Calculated properties

Within PBEsol, the (010) surface of UCoGe (Pnma) (4.3 Å film) is found to have a mean distance to the nearest neighbour of 2.349 Å, a distance between the film's outermost nuclei of 3.066 Å and a shortest distance between two atoms of 2.296 Å.
Neutral Ti_{Ta} in TaTiHf₂N (P4/mmm) (30-site supercell) was studied in r2SCAN, where its mean outward shift of the defect site's first shell of neighbours equals 0.005 Å and its largest shift of a host atom equals 0.011 Å.
Within HSE06, germanium dioxide (GeO₂) (Pna2₁) is found to have a theoretical band gap of 5.67 eV. As measured, GeO2 (rutile, P42/mnm) has a band gap of 4.68 eV.
Neutral V_{Pt} in Cu₄PtMg (F-43m) (24-site supercell) was studied in HSE06, where its density of states within about 0.4 eV of the Fermi level equals 0.289 states/eV per atom.
Within r2SCAN, Ge_{Cu} (site 2 of 2) in Cu₃AsSe₄ (I-42m) (1-in-12 replacement) is found to have a density of states within about 0.4 eV of the Fermi level of 0.403 states/eV per atom.
Within mBJ, AuAgS₂ (P2₁/c) (remark: doubtful) is found to have a theoretical widest gap near the Fermi level of 0.995 eV.
Within r2SCAN, ZnCu₂SiS₂Se₂ (C2) is found to have a lattice constant a of 12.00 Å, a lattice constant b of 5.365 Å and a lattice constant c of 5.375 Å.
Within LDA, neutral Cr_{Rh} (next to 2 Cr and 10 Rh) in Rh₈Cr (I4/mmm) (Rh-rich environment, 27 atoms per supercell) (remark: doubtful: it includes the strain energy of another functional's geometry) is found to have a formation energy of 0.62 eV.
Within PBEsol, a film, in (110) orientation, of Ti₃Te₄ (thickness of about 7 Å, with substitution of the outermost Te by Se) is found to have a mean distance to the nearest neighbour of 2.581 Å, a height between the outermost atoms of 6.127 Å and a distance from a replaced site to the nearest atom of the rest of the film of 2.495 Å.
Ir₂SrBa₃O₉ (P-3m1) was studied in MACE-MPA-0 (machine-learned potential), where its volume equals 16.6 Å³ per atom.
Within PBEsol, the (100) facet of Cu₃TlS₂ (C2/m) (thickness t = 13.3 Å) (remark: doubtful: the gap is so narrow that the bands may be crossed or inverted) is found to have a theoretical band gap of 0.14 eV.
Neutral Cuᵢ in AgAuF₆ (P312) (24-site supercell) was studied in r2SCAN, where its net spin moment of the cell equals 1 μB and its largest spin moment on one atom equals 0.660 μB.
Within HSE06+D3, a sheet of In2TeSe (P-3m1) (2 layers) is found to have a theoretical band gap of 1.55 eV.
The (11-20) facet of PdLaP (P6₃/mmc) (thickness t = 8.5 Å) was studied in HSE06, where its theoretical band gap equals 0.46 eV.
In_{Ge} in Ti₄GeN₂ (Cmcm) (1-in-6 replacement) was studied in r2SCAN, where its lattice constant a equals 3.177 Å, its lattice constant b equals 10.27 Å, its lattice constant c equals 10.69 Å, its mean distance from the doped site to its 6 nearest neighbours equals 2.667 Å and its change in volume per atom equals 1.260 %.
Within PBEsol, a neutral Sr-on-La antisite in SrLaTi2O6 (Pmn21) (40-atom cell) is found to have a density of states within about 0.4 eV of the Fermi level of 0.240 states/eV per atom.
MgCoSn (P4/nmm) was studied in r2SCAN (remark: doubtful), where its elastic constant C44 equals 13.39 GPa and its Poisson's ratio (Hill average) equals 0.320.
Ag substituting for Rh in YRhPt (C2/m) (1 in 12) was studied in MS-B86bl, where its density of states within about 0.4 eV of the Fermi level equals 0.739 states/eV per atom.
Within LAK, the (110) surface of KBaSb (F-43m) (17.3 Å film) is found to have a theoretical band gap of 1.04 eV.
Within PET-OMAD-S (machine-learned potential), Bi₄Ga₄CdS (R3m) is found to have a formation energy of -0.06 eV per atom.
Within r2SCAN+SOC, the (0001) facet of Ga₂Mg (P6₃/mmc) (thickness t = 6.8 Å) (remark: doubtful: the cells may differ in a second way, such as a distortion that only some of them made, so their differences needn't come from the stated change) is found to have a surface energy of 1.42 J/m².
Fe₂CuSrF₈ (Cmmm) was studied in PET-OMat-S (machine-learned potential) (remark: doubtful: it relaxed to a cell whose proportions differ from the given one's by over 8%), where its highest zone-centre vibration of the computed cell equals 422.3 cm⁻¹.
Within PBEsol, the (001) surface of GaNbO4 (P2/c) (9.9 Å film) is found to have a surface energy of 1.31 J/m².
Neutral Ga_{Al} (site 5 of 6) in Al₆GaP₆As (R3m) (42-site supercell) was studied in r2SCAN, where its mean outward shift of the defect site's first shell of neighbours equals 0.000 Å and its largest shift of a host atom equals 0.003 Å.
The (100) surface of Li2AgAsS4 (I-42m) (8.3 Å film) was studied in HSE06, where its theoretical smallest direct gap equals 1.973 eV.
Ir₆TaZr (P4/mmm) was studied in HSE06, where its density of states within about 0.4 eV of the Fermi level equals 0.346 states/eV per atom.
Sn₂Au₂Sr (P2₁/m) was studied in PBEsol (remark: doubtful), where its density of states within about 0.2 eV of the Fermi level equals 0.438 states/eV per atom.
Within PET-OMAD-S (machine-learned potential), In substituting for Bi in RbBi2 (Fd-3m) (1 in 16) is found to have a substitution energy of 0.16 eV.
Within r2SCAN, the (100) facet of Zn₃Se₂Te (I-4m2) (thickness t = 4.1 Å) is found to have an electron affinity of 3.13 eV.
Within BEEF-vdW, Ge substituting for Al (9-fold site) in La3NiAl5 (P31m) (1 in 15) (remark: doubtful: it includes the strain energy of another functional's geometry) is found to have a substitution energy of -0.90 eV.
Within PET-OMat-S (machine-learned potential), neutral V_{Cu} in Al₄CuIr₂ (R-3m) (49-site supercell, all Δμ = 0 relative to the elemental phases) is found to have a formation energy of 0.68 eV.
Te_{S} (site 1 of 3) in wurtz-stannite CdAg₂SiS₄ (dopant: Te, 6.25%) was studied in HSE06, where its lattice constant a equals 7.727 Å, its lattice constant b equals 7.152 Å, its lattice constant c equals 6.661 Å, its mean distance from the doped site to its nearest neighbour equals 2.473 Å and its change in volume per atom equals 2.202 %.